First-principles data

Q: What does r2SCAN ΔSCF on r2SCAN+rVV10 geometries give for an N atom (in C9H24HfN3; bonded to 2 C and Hf, and to Hf of the surface) of the adsorbed product of the step O-H* + Hf(NEtMe)4 → O-Hf(NEtMe)3* + HNEtMe on hydroxylated (001) surface of monoclinic HfO2 with 7.6 bridging OH groups per nm² (0.95 nm⁻² coverage) (remark: not checked against measurements; the product may have lower forms)?
A: The N 1s core-electron binding energy (CEBE) relative to that of N with 2 C and one Hf as bonded neighbors in the free TEMAH molecule is -0.03 eV, the initial-state term ΔE_init of the N 1s binding-energy shift from N with 2 C and one Hf as nearest neighbours in Hf(NEtMe)4 vapour is 0.94 eV and the N 1s BE shift due to core-hole screening, relative to N coordinated by 2 C and Hf in gas-phase TEMAH is -0.97 eV.

Q: What does r²SCAN give for vacancy-assisted tungsten migration in titanium nitride [Fm-3m] (on the Ti sublattice, in a pair with one Ti vacancy)?
A: The net atomic charge of W from Bader analysis, lowest-energy state is 1.90 e, the local magnetic moment on W in the most stable configuration is 0.0 Bohr magnetons, the defect relaxation volume in the ground state is -2.3 Å^3 and the d_min(W-N) in the lowest-energy configuration is 2.08 Å.

Task: estimate the PBEsol on rescaled r2SCAN geometries result for a free-standing 1.1 nm thick (100) film of Mo [Im-3m] (7 atomic layers, with 10.1 F atoms/nm² adsorbed in an ordered layer on the top face, 300 K, current along [001]) (remark: not checked against measurements).
Answer: ballistic conductance per unit width at E − EF = -0.2 eV 12.5 G₀/nm, ballistic conductance per unit width at E − EF = -0.1 eV 12.7 G₀/nm, ballistic conductance per unit width at E − EF = +0.1 eV 13.9 G₀/nm and ballistic conductance per unit width at E − EF = +0.2 eV 13.6 G₀/nm

Q: What does HSE06-D3(BJ)//r2SCAN+rVV10 give for the etch step (*O)3SiF + H2(g) → (*O)2SiHF + *OH (H2 breaking the Si-O back bond) on a-SiO2 surface with OH coverage of 4.1 nm⁻² (Si center, neighbors before reaction F (1.58 Å), O (1.60 Å), O (1.61 Å) and O (1.63 Å), scission of the 1.63 Å bond, 1.45 nm² cell) (remark: one patch of a glass that a learned potential made; one site of one small amorphous model; the reference surface relaxed to a lower form; the surface is metastable, as it has a lower form)?
A: The calculated thin-slab bandgap (before the etch step, surface states included) is 7.36 eV, the highest occupied level of the slab relative to the vacuum level before reaction is -9.26 eV, the lowest unoccupied level of the slab relative to the vacuum level before reaction is -1.91 eV, the calculated HOMO–LUMO gap of the thin slab at the transition state, including surface states is 6.93 eV and the calculated gap between the highest occupied and lowest unoccupied levels of the thin slab with adsorbed products, including surface states is 7.56 eV.

Q: What does ωB97M-V//PBE0-D3(BJ) give for the gas-phase reaction P(SMe)3 → P(SMe)2 + SMe (remark: not checked against measurements)?
A: The enthalpy of bond dissociation at 298 K is 257.0 kJ mol⁻¹, the ΔGr at 298 K and 1 bar is 204 kJ mol⁻¹, the ΔGr at 500 K and 1 bar is 168 kJ mol⁻¹ and the ΔGr at 700 K and 1 bar is 132 kJ mol⁻¹.

Q: What does r²SCAN give for interstitial O next to interstitial O in beta-Si3N4 [P63/m] (charge -1, C1 symmetry)?
A: The minimum O-Si bond distance at the defect site is 1.592 Å, the ⟨d(O–Si)⟩ (2 neighbors, defect O with the larger minimum O–Si distance) is 1.661 Å, the N–N bond length at the defect is 1.371 Å and the net integrated spin magnetization is 1 Bohr magnetons.

Task: estimate the PBE0-D3(BJ)//ωB97X-D3(BJ) result for the gas-phase dissociation SiHMe → SiMe + H (remark: not checked against measurements).
Answer: bond strength (BDE, 0 K) 3.06 eV

Q: What does transition-state theory on HSE06-D3(BJ)//r2SCAN+rVV10 give for AsH3 adsorbed on Si(100)-(2×1), with one Cl on each dimer atom (1.18 nm² cell, gas at 10 Pa) (remark: not checked against measurements)?
A: The common logarithm of the fraction of sites occupied by the intact molecule at equilibrium at 250 °C, disregarding reactions is -8.5.

Task: estimate the ωB97X-D3(BJ) result for gaseous MoOBr3⁺ (singlet, cation of: tribromooxomolybdenum).
Answer: Mo–O separation 1.623 Å, molybdenum–bromine distance (centre to ligand) 2.302 Å, bromine–molybdenum–bromine angle 111 degrees and Br–Mo–O angle 108 degrees

Q: What does PBEsol ΔSCF on HSE06 geometries give for a Si atom (bonded to 2 O at 1.65 to 1.66 Å and 2 Si at 2.34 to 2.38 Å; 0.5 Å into the Si from the interface) in a stack of (001)Si/HfO2 structure (remark: atoms' shifts narrowly missed their lab check; one small model of the interface; the frozen core made Si's shifts 12% too large in test molecules)?
A: The Si 2p core-level shift with respect to the mean binding energy in the silicon interior is 1.49 eV, the initial-state Si 2p core-level shift with respect to the average line position in the Si interior is 0.92 eV and the screening contribution to the Si 2p binding energy shift relative to the average in the interior of the Si layer is 0.57 eV.

Task: estimate the ωB97M-V without VV10//ωB97X-D3(BJ) result for gaseous IrCp(CNMe) (name: (cyclopentadienyl)(methyl isocyanide)iridium) (remark: not checked against measurements; a ground state's spin is unsure).
Answer: mean electronic polarisability at zero frequency 20.2 Å^3

Task: estimate the harmonic transition-state theory on optB88-vdW//rev-vdW-DF2 result for c-[CH(O)CH2CHCHCHCH]* + O* → c-[CH(O)CHCHCHCHCH]* + OH* on Rh(111) (remark: the same calculation in rev-vdW-DF2 missed its lab check on barriers; a lower path, on which other bonds change too, may exist).
Answer: log10 of the site-normalized forward rate constant in s⁻¹ at unit coverages, 200 °C 1.1, log10 of the site-normalized forward rate constant in s⁻¹ at unit coverages, 300 °C 3.3, log10 of the site-normalized forward rate constant in s⁻¹ at unit coverages, 400 °C 4.8 and log10 of the reverse rate coefficient in s⁻¹ per surface site at 300 °C, for unit coverages of the reacting species 0.7

Task: estimate the ωB97M-V//ωB97X-D3(BJ) result for the gas-phase dissociation PCl2(NEtMe)⁺ → PCl(NEtMe) + Cl⁺ (remark: not checked against measurements; the ion is at best metastable).
Answer: 0 K dissociation energy 8.01 eV

Q: What does HSE06 on r2SCAN geometries give for an O atom (bonded to 1 In and 2 Ga; 3.52 Å from the defect) at an O vacancy holding one H (charge -1; as H on metal; the missing O was bonded to 2 In and 1 Ga; nearest metals Zn at 1.5 Å, In at 1.9 Å, Zn at 2.1 Å, Zn at 2.6 Å and Ga at 3.0 Å) in amorphous InGaZnO4 (cooled at 270 K/ps) (remark: such values missed their lab check; a learned potential made the glass; metals trap two of the electrons, and in HSE06 such forms are almost never as stable as charge +1; includes a lasting rearrangement of the glass)?
A: The ¹⁷O quadrupolar coupling constant C_Q is 3.38 MHz.

Task: estimate the r²SCAN result for an O atom (bonded to 3 In; 3.09 Å from the defect) at an O vacancy holding one H (charge +1; as H on metal; the missing O was bonded to 1 In, 1 Ga and 2 Zn; nearest metals Zn at 1.9 Å, Zn at 1.9 Å, In at 2.3 Å, Ga at 2.9 Å and Ga at 3.6 Å) in amorphous In-Ga-Zn-O (In:Ga:Zn = 1:1:2) (remark: not checked against measurements; a learned potential made the glass; without the cell's charged background, about 0.2 eV higher per unit of positive charge; with the core hole its sign may differ).
Answer: O 1s XPS binding energy shift (initial-state approximation) referenced to the mean of all O sites in the defect-free film -0.08 eV and ΔEB(O 1s, initial state) with respect to the same site in the defect-free cell 0.19 eV

Q: What does rev-vdW-DF2 give for I transfer from adsorbed Al(CH3CH(CH3)O)I to the Al-terminated γ-TiAl(110) surface leaving adsorbed Al(CH3CH(CH3)O) (remark: this method missed its lab check; the top lies below the separated reactants or products)?
A: The forward activation barrier from the adsorbed reactant is 0.66 eV.

Q: What does HSE06 on r2SCAN geometries give for an O atom (bonded to 3 Ga; 3.74 Å from the defect) at an O vacancy holding two H (charge +2; as one H on metal and a hydroxyl; the missing O was bonded to 3 Ga; nearest metals Ga at 1.8 Å, Ga at 1.9 Å, Ga at 2.4 Å, Ga at 3.1 Å and Ga at 3.5 Å) in am-Ga2O3 (remark: such values missed their lab check; a learned potential made the glass)?
A: The ¹⁷O quadrupolar coupling constant C_Q is 6.04 MHz.

Task: estimate the PBE0-D3(BJ)/SMD//B3LYP-D4 result for Si–O scission (cluster: Si(CH3)(OH)2-OSiH3, model for: low-k OSG, etchant: H2SO4, solvent: water) (reactants plus 3 explicit H2O, preformed etchant complex conc. 1 M, associative mechanism) (remark: this method missed its lab check).
Answer: relative Gibbs energy of the pre-reactive complex (25 °C, separated reactants as zero) 3.9 kJ mol⁻¹, free energy of TS1 (Si–O formation with H transfer) relative to the isolated reactants at 25 °C 63.6 kJ mol⁻¹, ΔGIM relative to the sum of the isolated reactants (adduct intermediate, T = 25 °C) 57.0 kJ mol⁻¹, free energy of the second transition state (Si–O bond breaking and hydrogen transfer) with respect to the isolated reactants at 25 °C 81.4 kJ mol⁻¹ and free energy of the product complex with respect to the isolated reactants at 25 °C 28.0 kJ mol⁻¹

Q: What does transition-state theory on ωB97M(2)//PBE0-D3(BJ) give for the gas-phase reaction Ir(Me-amd)(CO)2 + NH3 → Ir(NH2)(CO)2 + HMe-amd (Me-amd: N,N'-dimethylacetamidinato) (remark: not checked against measurements; the saddle lies below the separated products; the reactants first form a complex; the barrier from the reactants' complex may be much higher)?
A: The log10 of the pseudo-first-order rate constant in s⁻¹ at 100 Pa of co-reactant and 200 °C is -6.1, the log10 of the pseudo-first-order rate constant in s⁻¹ at 100 Pa of co-reactant and 300 °C is -3.5 and the log10 of the pseudo-first-order rate constant in s⁻¹ at 100 Pa of co-reactant and 400 °C is -1.7.

Q: What does rev-vdW-DF2 give for Al(CH3)2ClF* → Al(CH3)2Cl* + F* on the Al-terminated Al3Ti(110) surface (remark: this method puts whole depositions too far uphill; an adsorbate has partly split)?
A: The ΔrE for separately adsorbed species is 0.57 eV.

Q: What does PBE0-D3(BJ)//ωB97X-D3(BJ) give for the gas-phase dissociative ionization e⁻ + Me2NNH2 → CH3NNH2 + CH3⁺ + 2 e⁻ (parent molecule: 1,1-dimethylhydrazine)?
A: The thermodynamic threshold energy at 0 K is 12.53 eV.

Q: What does r2SCAN+rVV10//rev-vdW-DF2 give for CH3N(C)CHCHN(CH2)CH2/δ-Ni2Si(100) (Ni-terminated, axes b < a < c) (remark: the same calculation in rev-vdW-DF2 missed its lab check)?
A: The ΔEf (vs. CH4(g), NH3(g), H2(g)) is 8.19 eV.

Q: What does rev-vdW-DF2//PBE0-D3(BJ) give for the gas-phase reaction Ni2Cl4 → 2 NiCl2 (remark: not checked against measurements; a ground state's spin is unsure)?
A: The ΔH_diss at 298 K is 94.6 kJ mol⁻¹.

Q: What does RPBE on r2SCAN+rVV10 geometries give for one W atom on free-standing monolayer 1H-WSe2 with one W vacancy (remark: the same calculation in r2SCAN+rVV10 missed its lab check)?
A: The binding energy at the most stable site, relative to the free atom (positive = bound) is 12.79 eV and the lowest-energy-site energy with respect to an adatom on the pristine monolayer is -12.21 eV.

Q: What does ωB97M-V//ωB97X-D3(BJ) give for gaseous Ge(tBu)Cl3 (name: (tert-butyl)trichlorogermane)?
A: The C 2p weight in the hole orbital created by vertical ionization is 41 %, the Cl 3p weight in the hole orbital created by vertical ionization is 32 %, the H 1s weight in the hole orbital created by vertical ionization is 14 %, the Ge 4p weight in the hole orbital created by vertical ionization is 7 % and the rms radius of the hole orbital for vertical ionization is 2.3 Å.

Task: estimate the r2SCAN on r2SCAN+rVV10 geometries result for one Ar atom in amorphous SiOCN containing 11 atomic percent hydrogen (modeled as Si40O40N18C10H14) (guest in the most stable position of one cell, its centre 2.83 Å from the nearest atom of the empty glass, nearest guest–host pair Ar–H at 2.83 Å) (remark: not checked against measurements; the glass is a bond-switching model).
Answer: solution energy E_sol (gas-phase reference, negative = bound) -0.09 eV

Task: estimate the r2SCAN-D4//ωB97X-D3(BJ) result for VO(g) + e⁻ → V(g) + O⁻(g) (remark: not checked against measurements; a ground state's spin is unsure).
Answer: thermodynamic threshold energy at 0 K 5.64 eV

Q: What does CCSD(T)//ωB97X-D3(BJ) give for the unimolecular decomposition of RuF5(g) to RuF4(g) and F(g) (remark: not checked against measurements; some of this molecule's thresholds have a large triples correction)?
A: The bond strength (BDE, 0 K) is 2.47 eV.

Task: estimate the r2SCAN ΔSCF result for Sn on Zr's site in monoclinic ZrO2 [P21/c] (charge -2, atom: O with 3 Zr at 2.11 to 2.19 Å and 1 Sn at 2.60 Å, 2.6 Å from the defect) (remark: such values missed their lab check).
Answer: O 1s binding energy shift with respect to the corresponding site in the pristine bulk -0.91 eV, O 1s core-level shift with respect to the site-averaged pristine bulk value -0.69 eV, O 1s BE shift due to initial-state effects, relative to the same lattice site in the pristine bulk -0.74 eV and final-state term of the O 1s CLS (referenced to the equivalent site in the defect-free bulk) -0.17 eV

Task: estimate the rev-vdW-DF2 result for Mo(HF)NF2 adsorbed on the Mo/N-terminated (001) surface of β-Mo2N.
Answer: shortest bond from adsorbate Mo to surface Mo 2.77 Å, closest F(ads)–Mo(surf) contact 2.10 Å, closest N(ads)–Mo(surf) contact 2.02 Å, d_max(Mo-F) within the adsorbate 2.33 Å, intra-adsorbate F–H bond length 1.00 Å and intra-adsorbate Mo–N bond length 1.74 Å

Q: What does HSE give for tetragonal (P42/nmc) ZrO2 doped with Al on 6.25% of the cation sites, with compensating vacancies on 1.56% and uncompensated vacancies on 3.12% of the O sites (fully relaxed Zr30Al2O61 supercell, one special quasi-random structure) (remark: not checked against measurements)?
A: The minimum pseudocubic lattice parameter is 5.048 Å, the intermediate pseudocubic lattice parameter is 5.050 Å and the longest pseudocubic lattice parameter is 5.171 Å.

Q: What does GGA-PBEsol give for w-Al0.67Sc0.33N:La with La at 16.7% of cation sites ((0001) thin film under +2% biaxial strain, one quasirandom Al24Sc16La8N48 supercell) (remark: not checked against measurements)?
A: The vL along c at constant D is 6.98 km s⁻¹.